Calculated properties

| Crystal | Symmetry | Case | Functional | Remark | Result | measured |
|---|---|---|---|---|---|---|
| ZrTiGe2Si2(100) | #5 | 8.7 Å film | DFT-PBE | - | vacuum work function 4.00 eV | - |
| PbCrO4 (lead(II) chromate) | #65 | (010) slab, 10.1 Å film | DFT-PBEsol | - | mean distance to the closest neighbouring atom 1.947 Å; slab thickness d between the centres of the outermost atoms 8.943 Å; minimum nearest-neighbour distance 1.831 Å | - |
| MnP-type rhodium monogermanide(001) | - | 13.0 Å film | DFT (LDA) | - | density of states N(E) averaged over approximately EF ± 0.2 eV 0.455 states/eV per atom | - |
| α-potassium acid fluoride | - | V_K[0], 32-atom cell, from the pure elements | MACE-MPA-0 (machine-learned potential) | - | defect formation energy 5.10 eV | - |
| GaAl2N3(11-20) | #156 | 4.7 Å film | DFT-PBEsol | - | EA 3.88 eV | - |
| Tl6TaNbS4Se4 | #35 | - | WC | doubtful: it includes the strain energy of another functional's geometry | alloy formation enthalpy from the Fmm2 parent compounds Tl3NbS2Se2 and Tl3TaS2Se2 -0.152 meV/atom | - |
| CsCl-type LiAg(110) | - | 6.7 Å film | r2SCAN+D3(BJ) | - | density of states N(E) averaged over approximately EF ± 0.2 eV 0.280 states/eV per atom | - |
| TiMoS2Se2 | #156 | Mo_Ti[0], 24-atom cell | DFT (r2SCAN) | - | density of states N(E) averaged over approximately EF ± 0.4 eV 0.320 states/eV per atom | - |
| Sc5AlN6(100) | #12 | 6.6 Å film | DFT-PBEsol | - | surface formation energy 1.23 J/m^2 | - |
| Pb3CdSn2Te4Se2 | #65 | - | DFT (LDA) | doubtful: it includes the strain energy of another functional's geometry | alloy formation enthalpy from the Cmmm parent compounds Pb3CdSn2Te6 and Pb3CdSn2Se6 31.92 meV/atom | - |
| AlN | F-43m | (110) surface, 4.6 Å film | HSE06@PBE | - | theoretical bandgap energy 2.86 eV | bulk AlN (zinc blende, F-43m): band gap = 5.34 eV (indirect) |
| Ta5NbN6 | Pmm2 | neutral N vacancy (site 3 of 4), 24-atom cell, from the pure elements | PET-OMat-S (machine-learned potential) | - | defect formation energy 3.72 eV | - |